Simulation summary

We ran GGA-PBE on Ga2Co6Zr3 (Im-3m, no. 229) and found that its net spin moment is 0.0 μB/atom.